First-principles data

At the sX-LDA level, substitutional Pt on the Ni site in Cu1 Ni2 Ti1 [P4/mmm] (dopant: Pt, 25%) shows an average DOS within approximately ±0.4 eV of the Fermi level of 0.380 states/eV per atom.
At the r2SCAN+D3(BJ)-ATM level, the (100) surface of In1 Pt2 Sr2 [C2/c] (19.9 Å thin film) shows a work function Φ of 2.81 eV.
According to r2SCAN meta-GGA, a neutral Nb-site vacancy in Nb1 Ru2 Ti1 [P4/mmm] (supercell of 32 atoms) has an average outward breathing displacement of the defect's nearest neighbours of -0.045 angstrom and a maximum host-atom displacement of 0.110 angstrom.
According to BEEF-vdW, a neutral Ta vacancy in TaCo2Ni [P4/mmm] (32-atom cell, from the pure elements) (remark: doubtful: it includes the strain energy of another functional's geometry) has a defect formation energy of 3.31 eV.
According to HSE06 hybrid DFT, ScNaNbVO7 [P1] has a V/N of 14.0 Å³ per atom.
At the PET-MAD-S 1.6 (machine-learned potential) level, Sb substituting for Ge in Sc2GeTe [P63/mmc] (1 in 8) shows a ΔE_sub of -0.67 eV.
According to rev-vdW-DF2, substitutional P on the C site (site 2 of 2) in C3 W4 [I4/mmm] (1 in every 15 substituted) has an average DOS within approximately ±0.4 eV of the Fermi level of 0.427 states/eV per atom.
According to r2SCAN meta-GGA, the (110) surface of Au5CuBi4 [I4] (6.1 Å film) (remark: doubtful) has an average DOS within approximately ±0.2 eV of the Fermi level of 0.241 states/eV per atom.
According to MACE-MPA-0 (machine-learned potential), Co1 Cu5 Y6 [Immm] has a V/N of 20.9 Å³ per atom.
At the PET-OMat-S (machine-learned potential) level, substitutional Cd on the Zn site (next to 3 Hf, 8 Ni and 3 Zn) in Hf1 Ni3 Zn2 [P-3m1] (1 in every 12 substituted) shows a ΔE_sub of 0.71 eV.
According to HSE06 hybrid DFT, the (100) surface of Al1 Cu2 La1 Mg1 [I-4m2] (6.2 Å thin film) has a computed Eg of 0.00 eV.
At the WC level, an isolated sheet of As1 Cl1 Se1 shows an IP of 5.71 eV.
According to r2SCAN+SOC, the (11-20) surface of La2 P1 Te1 [R3m] (4.2 Å thin film) has an average DOS within approximately ±0.2 eV of the Fermi level of 0.686 states/eV per atom.
According to DFT (PBEsol), substitutional S on the F site in Al1 Cs2 F6 Na1 [Fm-3m] (1 in every 24 substituted) has a computed maximum gap around the Fermi energy of 4.356 eV and a computed energy gap between occupied and unoccupied states of 0.000 eV.
According to HSEsol, the (010) surface of In1 N6 Sc2 Y3 [Cmmm] (7.1 Å thin film) has a computed minimum vertical band gap of 2.160 eV.
At the DFT (PBEsol) level, Y substituting for Gd in Ca2GdO3 [C2/m] (1 in 4) shows a cell parameter a of 5.829 angstrom, a b of 3.364 angstrom, a lattice constant c of 8.347 angstrom, a doped-site bond distance d_avg, averaged over the 6 nearest neighbours of 2.372 angstrom and a change in cell volume per atom of -0.452 %.
According to CHGNet 0.3.0 (machine-learned potential), the (11-20) surface of Lu1 S2 Tl1 [R-3m] (5.8 Å thin film) has a surface energy γ of 0.50 J/m2.
At the mBEEF level, a neutral In-site vacancy (site 2 of 4) in As5 Ga3 In4 P2 [R3m] (42-atom supercell, elemental reference states) (remark: doubtful: it includes the strain energy of another functional's geometry) shows a defect formation energy of 3.43 eV.
At the r2SCAN meta-GGA level, the (010) surface of Ge1 Si2 Ti2 V1 [Cmmm] (8.6 Å thin film) shows a work function Φ of 3.82 eV.
At the DFT (PBEsol) level, Cs2 Se4 Sn1 Zn1 [I-42m] shows a V/N of 31.1 Å³ per atom.
According to GAM, substitutional I on the Se site in Cu2 Ge1 Hg1 S3 Se1 [Cm] (1 in every 4 substituted) (remark: doubtful: it includes the strain energy of another functional's geometry) has a ΔE_sub of 0.87 eV.
At the DFT (PBEsol) level, a neutral Ga antisite on the Pt site (5-fold site) in Ga4 Mn1 Pt3 Y2 [P-4m2] (supercell of 30 atoms) shows an average DOS within approximately ±0.4 eV of the Fermi level of 0.545 states/eV per atom, a spin polarization near EF of -9.83 %, a total spin magnetic moment of the cell of 7.83 μB and a largest atomic spin magnetic moment of 2.938 μB.
According to GAM, substitutional Bi on the Sn site in Co1 Cu1 Sn1 Ti1 [F-43m] (1 in every 8 substituted) has a computed energy gap between occupied and unoccupied states of 0.000 eV.
According to DFT (PBEsol), Au1 Pd1 Sc1 Zn1 [F-43m] (remark: without LO-TO splitting) has an ω_max(Γ) of 231 cm^-1.
At the HSE06 hybrid DFT level, the (110) surface of Ag1 Hf1 Zr1 [P4/mmm] (6.8 Å thin film) shows a work function Φ of 3.75 eV.
According to DFT (PBEsol), the (001) surface of Ga1 In1 N3 Y1 [P2_1] (10.6 Å thin film) has an EA of 2.44 eV.
At the BLYP level, the (100) surface of Ir8 Ta1 [I4/mmm] (8.2 Å thin film) shows an average DOS within approximately ±0.2 eV of the Fermi level of 1.190 states/eV per atom.
At the GAM level, Ca4 Po1 Te3 [Pm-3m] shows a formation energy from the elements of -1.17 eV per atom.
According to HSE06 hybrid DFT, a (10-10)-oriented slab of Gd1 Pd1 Sb1 (≈8 Å thick, Pd → Ni substitution at the outermost Pd sites) (remark: doubtful) has an EA of 4.24 eV.
At the r2SCAN+SOC level, the (110) surface of La1 Pd2 Sc1 [P4/mmm] (9.5 Å thin film) shows a work function Φ of 2.90 eV.
According to DFT (PBEsol), a neutral Sc vacancy in YScRhPt [P4mm] (32-atom cell, from the pure elements) has a defect formation energy of 3.38 eV.
At the r2SCAN meta-GGA level, O substituting for F in rutile MgF2 [P42/mnm] (12.5% O) shows a total spin magnetic moment of the cell of 1 μB and a largest atomic spin magnetic moment of 0.808 μB.